Computed values

gamma-Ge3N4 [Fd-3m]; revTPSS; calculated band gap 1.90 eV